First-principles data

Calculations on KBa₂TlI₆ (space group No. 146) with PET-MAD-S 1.6 (machine-learned potential) yield an energy of formation of -1.86 eV per atom.